Task: estimate the HSE06 hybrid DFT result for Ni<sub>Zr</sub> in m-zirconium dioxide (charge +2, spin 1, about C1 symmetry, nucleus: Ni with 6 O at 1.84 to 2.00 Å, part of the defect, 1.92 Å from the atom with the most spin) (remark: transition-metal guests' couplings missed their lab check; a lower, rearranged state exists; much of the isotropic part may be the PAW potential's error; the orbital term is left out, and may be large).
Answer: principal component of A(⁶¹Ni) with the smallest absolute value 8.01 MHz, ⁶¹Ni A-tensor principal value (middle by magnitude) 9.00 MHz, ⁶¹Ni principal hyperfine coupling constant (largest in magnitude) 10.9 MHz and core-polarization contribution to the ⁶¹Ni isotropic hyperfine coupling constant -2.27 MHz